DFT results

When ScNi2AsO6 in R3, rhombohedral is calculated with DFT (r2SCAN), the highest spin moment of any atom is 1.593 Bohr magnetons.

When a (100) surface slab of Mg4PdAl (around 10 Å in thickness) is calculated with DFT (PBEsol) (remark: doubtful), the density of states within about 0.2 eV of the Fermi energy is 0.456 states/eV per atom.

We ran HSE12s on Mg4Ag3Ge in R-3m and found that its theoretical electronic band gap is 0.0 eV.

When AuNi5Te8 in I-4m2, tetragonal is calculated with HISS, the density of states within about 0.4 eV of the Fermi energy is 0.439 states/eV per atom.

When Re substituting for Si in beta-silicon carbide (sublattice concentration 1/27) is calculated with BLYP (remark: doubtful: the moment doesn't fit the electron count, so bands are partly filled on this k-mesh), the net spin magnetisation per cell is 1.443 Bohr magnetons and the highest spin moment of any atom is 0.988 Bohr magnetons.

We ran DFT (PBEsol) on Ga substituting for Sn (site 1 of 2) in Ba4Sn3O10 in I4/mmm, tetragonal (sublattice concentration 1/6) (remark: doubtful: the moment doesn't fit the electron count, so bands are partly filled on this k-mesh) and found that its theoretical width of the largest electronic gap close to E_F is 1.701 eV and its theoretical energy separation between the highest filled and lowest empty states is 0.000 eV.

We ran r²SCAN+D3(BJ)-ATM on CaYSe2F in P4/nmm, tetragonal and found that its E_f is -2.8 eV per atom.

We ran DFT (r2SCAN) on Ta4B7P in P6/mmm (far pair) and found that its minimum P–P separation is 3.614 Å.

When a (10-10)-oriented surface of CsMgBr3 (cesium magnesium bromide) in P63/mmc, hexagonal (thickness t = 6.5 Å) is calculated with DFT (r2SCAN), the electron affinity (EA) is 1.0 eV.

When Mg4Ga2BiSbN8 in Pm, monoclinic is calculated with DFT (PBEsol), the theoretical electronic band gap is 0.3 eV.

When a 2D form of LiO2Cl in P42/ncm, tetragonal (1L) is calculated with HSE12s, the electron affinity (EA) is 0.7 eV.

We ran r²SCAN+SOC on the (100) surface of WRu4Al3 in I4/mmm (4.2 Å film) and found that its work function Φ is 4.8 eV.